Computed values

At the rev-vdW-DF2 level, NbSn3S7Se in P3m1 shows a density of 4.610 g/cm^3, a mean NN distance of 2.576 Å, a lattice parameter along the a axis of 3.626 Å, a cell parameter along the c axis of 23.80 Å and an average distance from the Nb site to its 6 nearest neighbors of 2.534 Å.